DFT results

At the harmonic transition-state theory on optB88-vdW//rev-vdW-DF2 level, the decomposition of surface-bound SiCl<sub>3</sub> to surface-bound SiCl<sub>2</sub> and chlorine adatom on Mo(111) (remark: the same calculation in rev-vdW-DF2 missed its lab check on barriers; further bonds break past the saddle) shows a log10 k<sub>f</sub>(200 °C) in s⁻¹ of 10.8, a log10 k<sub>f</sub>(300 °C) in s⁻¹ of 11.2, a log10 k<sub>f</sub>(400 °C) in s⁻¹ of 11.5 and a log10 of the backward rate constant in site⁻¹ s⁻¹ at 300 °C and unit coverages of 4.1.

According to DFT (r2SCAN), an O atom (bonded to 2 In and 1 Ga; 3.76 Å from the defect) at an O vacancy (charge +2; the missing O was bonded to 1 In and 2 Ga; nearest metals In at 1.8 Å, Ga at 2.1 Å, Ga at 2.9 Å, Zn at 3.2 Å and Ga at 3.3 Å) in In-Ga-Zn oxide (amorphous, 1:2:1 metal atomic ratio) (remark: such values missed their lab check; a learned potential made the glass) has an oxygen-17 quadrupolar coupling C_Q of 6.57 MHz and an EFG tensor asymmetry of 0.28.

According to HISS, calcium incorporated on the aluminum sublattice (Ca<sub>Al</sub>) in corundum (Al<sub>2</sub>O<sub>3</sub>) (net spin 1 μB at charge 0 and 0 μB at charge -1) (remark: such values missed their lab check) has a classical (Franck-Condon) emission energy for radiative electron capture at charge 0 of 6.14 eV, a vertical excitation energy from the defect level to the CBM, initial charge state -1 of 9.43 eV and a vertical excitation energy from the VBM to the defect level, initial charge state 0 of 3.31 eV.

According to PBE0-D3(BJ), gaseous [Ti(OiPr)4]2 has a total dipole moment of 0.98 D, a HOMO energy level of -7.21 eV, a computed frontier orbital energy gap of 6.38 eV, an E<sub>ZPE</sub> of 2071.7 kJ mol⁻¹, a standard molar entropy at 298 K of 1118 J/(mol K) and a calculated harmonic wavenumber of the strongest IR absorption band of 1030 cm-1.

At the ωB97X-D3(BJ) level, gaseous TaCl4(OiPr)⁻ (doublet, anion of: tetrachloro(isopropoxo)tantalum) shows a length of the shortest bond between central Ta and ligand Cl of 2.363 Å, a maximum Ta–Cl distance (central atom to ligand) of 2.438 Å, a r(Ta-O) of 1.868 Å, a smallest Cl–Ta–Cl bond angle of 89 deg, a maximum Cl–Ta–Cl valence angle of 178 deg and a θ<sub>min</sub>(Cl–Ta–O) of 89 deg.

According to HSE06 ΔSCF on r2SCAN+rVV10 geometries, a surface O atom (bonded to Si, and to In of the adsorbate; 2.3 Å below the adsorbate-free surface's top heavy atom) beside reacted InMe3 (split into C2H6In (on O) and CH3 (on Si)) on non-crystalline SiO<sub>2</sub> carrying 4.1 Si-CH<sub>3</sub> terminations per nm² of surface (coverage 0.69 per nm²) (remark: its lab check passed, but had no case like this; one small patch, and a learned potential made the glass; other products may be lower) has a binding energy E<sub>b</sub> of the oxygen 1s level with respect to the vacuum level of the surface without adsorbates (calibrated to one measured line) of 535.40 eV and an O 1s binding energy shift relative to the substrate peak of -1.88 eV.

According to rev-vdW-DF2, Mo(NH<sub>2</sub>)(PF<sub>3</sub>)<sub>2</sub> adsorbed on the Mo/N-terminated (001) surface of β-Mo<sub>2</sub>N (remark: some starts fell apart, so it may be short-lived) has a d(Mo_ads–N_surf), shortest of 2.17 Å, a shortest Mo-Mo bond length at the adsorbate/surface interface of 2.36 Å, a d(F_ads–Mo_surf), shortest of 2.34 Å, a d(N_ads–Mo_surf), shortest of 2.17 Å, a longest Mo–P bond in the adsorbed species of 2.32 Å and a longest F–P bond in the adsorbed species of 1.69 Å.

According to B3LYP-D4/C-PCM, the second transition state in the aqueous cleavage of the Si-O bond of Si(CH3)3-OSiH3 (a cluster model of a low-k organosilicate) by OH⁻ with N(CH3)4⁺ (3 further explicit waters, etchant at 1 mol/L, its parts already together, associative path; at this point: Si-O breaks) has an internuclear distance of the scissile Si–O bond to the leaving group of 2.412 Å and a magnitude of the imaginary wavenumber of 108 cm-1.

At the scalar-relativistic r2SCAN level, a free pair of neutral lithium and cobalt atoms (lowest electronic state found) shows an E(HOMO) at a distance of 0.3 Å of -5.71 eV, an E(HOMO) at a distance of 0.35 Å of -5.13 eV, an E(HOMO) at a distance of 0.4 Å of -4.61 eV, an E(HOMO) at a distance of 0.45 Å of -4.19 eV, an E(HOMO) at a distance of 0.5 Å of -3.88 eV and an E(HOMO) at a distance of 0.6 Å of -3.49 eV.

At the r2SCAN-D4//ωB97X-D3(BJ) level, gaseous Ru(NH2)3⁻ (singlet, anion of: triamidoruthenium) shows a ΔE<sub>elec</sub>(triplet − singlet) of 0.63 eV.

According to r2SCAN+rVV10, HfCl4 adsorbed on a full inhibitor layer of pentanenitrile (bound by BuCN → C5H8N* + ½ H2; 2.5 per nm²), less one molecule per cell, on bare Ru(0001) (1.57 nm² cell) has a d(Hf_ads–Ru_surf), shortest of 2.78 Å, a shortest Hf–N distance between the molecule and an inhibitor (Hf in the molecule, N in the inhibitor) of 2.03 Å, a z(Hf, precursor) − z(top heavy atom, undisturbed layer) of -0.5 Å and a Bader net charge of the adsorbate of -0.21 e.

According to HSE06 on r2SCAN geometries, an In atom (bonded to 5 O; 3.58 Å from the defect) at interstitial H (charge +1; as a hydroxyl; nearest metals Ga at 2.4 Å, Ga at 2.7 Å, Zn at 2.7 Å, Ga at 2.8 Å and Ga at 3.2 Å) in am-InGaZnO<sub>4</sub> (remark: such values missed their lab check, which had only other elements; a learned potential made the glass; includes a lasting rearrangement of the glass) has a ¹¹⁵In quadrupolar coupling constant C_Q of -224 MHz.

According to ωB97M-V//ωB97X-D3(BJ), the reactant complex of the gas-phase reaction HfCpCl3 + SiF(OH)(OSiH3)2 → Hf(OSiF(OSiH3)2)CpCl2 + HCl (singlet; second reactant: a molecular model of a silanol beside a fluoride; surface modeled: silica) (remark: not checked against measurements) has an enthalpy change from the free reactants at 298 K of -60.5 kJ mol⁻¹.

At the ωB97X-D3(BJ) level, the TaF<sub>5</sub> + Si<sub>2</sub>H<sub>6</sub> → TaHF<sub>4</sub> + SiH<sub>3</sub>SiH<sub>2</sub>F TS (ligand exchange, gas phase) (singlet path) shows a distance between the Ta and F atoms of the bond being broken of 2.06 Å, a Ta-F Mayer bond order (breaking bond) of 0.50, a distance between the Si and H atoms of the bond being broken of 1.72 Å, a Si-H Mayer bond order (breaking bond) of 0.44, a forming Ta–H bond length of 1.89 Å and a Mayer bond order of the forming Ta-H bond of 0.50.

At the PBEsol on rescaled r2SCAN geometries level, the carbon interstitial (C<sub>i</sub>) in cubic CoAl in Pm-3m, cubic (most stable site, C next to 2 Co and 4 Al, C taken from diamond) (remark: not checked against measurements; run without spin, though r2SCAN would give the crystal moments) shows a solution energy without ZPE correction of 3.48 eV.

According to DFT (r2SCAN), tin incorporated on the lead sublattice (Sn<sub>Pb</sub>) in rhombohedral ordered PbZr<sub>0.5</sub>Ti<sub>0.5</sub>O<sub>3</sub> in R3m, rhombohedral (on the 3a site with 9 O neighbours at a mean 2.77 Å) has a Bader charge on Sn for defect charge state q = +2 of 2.42 e and a Bader charge on Sn for defect charge state q = 0 of 1.42 e.

According to RPBE-D3//r2SCAN+rVV10, NH3 adsorbed on bare rutile GeO2(110) (coverage 0.93 per nm², intact) (remark: depends on the slab's thickness) has a ΔE<sub>ads</sub> (negative means binding) of -1.59 eV.

According to ωB97X-D3(BJ), gaseous MoO2(SiHCl2)F (remark: a species has a lower, rearranged form) has a permanent dipole moment of 0.84 D.

According to RPBE//r2SCAN+rVV10, the etch step (*Si)2SiF2 + HCl(g) → (*Si)SiClF2 + *SiH (HCl breaking the Si-Si back bond; once the site has reacted with 1 HF) on Si(111) covered by 1 ML H (one per top Si atom) (1.15 nm² cell) (remark: r2SCAN+rVV10 missed its lab check on barriers) has an intrinsic barrier from the adsorbed state of 1.73 eV, an E<sub>TS</sub> relative to the separated reactants of 1.73 eV and a barrier height for the reverse reaction of 1.85 eV.

At the rev-vdW-DF2 level, the band of the rock of CH3 bonded to N (mixed with the antisymmetric N-C stretch of CH3 bonded to N; the 2nd highest in wavenumber of 3 such; 10 modes per cell) at the reacting site after the step N-H* + Hf(NMe2)4 → N-Hf(NMe2)3* + HNMe2 on AlN(10-10), with one NH2 on each top Al and one H on each top N (0.9 nm² cell) (remark: the product may have lower forms) shows an intensity-weighted band centre (harmonic) of 1095 cm-1.

According to r2SCAN-D4//ωB97X-D3(BJ), the gas-phase dissociative electron attachment e⁻ + Nb(NtBu)(NEt2) → Nb(NEt2)⁻ + NtBu (remark: not checked against measurements; a ground state's spin is unsure) has a thermochemical onset at 0 K of 4.61 eV.

At the HSE06 on r2SCAN geometries level, an O atom (bonded to 3 Ga; 2.94 Å from the defect) at an O vacancy (charge 0; the missing O was bonded to 3 Ga; nearest metals Ga at 1.6 Å, Ga at 1.6 Å, Ga at 1.9 Å, Ga at 3.4 Å and Ga at 3.5 Å) in am-Ga<sub>2</sub>O<sub>3</sub> (remark: such values missed their lab check; a learned potential made the glass; the sign means little, as η is near 1) shows an oxygen-17 quadrupolar coupling C_Q of 4.30 MHz.

At the DFT (r2SCAN) level, an O atom (bonded to 3 In and 1 Ga; 3.28 Å from the defect) at an O vacancy (charge 0; the missing O was bonded to 4 In; nearest metals In at 1.9 Å, In at 2.1 Å, In at 2.2 Å, In at 2.6 Å and In at 3.6 Å) in amorphous In-Ga-O with In:Ga = 2:1 (remark: not checked against measurements; a learned potential made the glass; it may ionize in a larger cell; with the core hole its sign may differ) shows an initial-state chemical shift of the O 1s binding energy from its mean in the defect-free film of 0.09 eV and a ΔE<sub>B</sub>(O 1s, initial state) with respect to the same site in the defect-free cell of 0.09 eV.

At the ωB97X-D3(BJ) level, the transition state of the gas-phase protolysis Pt(MeCp)(CH3)3 + N2H4 → Pt(NH2NH)(CH3)3 + MeCpH (singlet path; MeCpH: 1-methylcyclopentadiene) shows a distance between the Pt and C atoms of the bond being broken of 2.42 Å, a Pt-C Mayer bond order (breaking bond) of 0.59, a distance between the H and N atoms of the bond being broken of 1.67 Å, a H-N Mayer bond order (breaking bond) of 0.16, a forming Pt–N bond length of 2.08 Å and a Mayer bond order of the forming Pt-N bond of 0.67.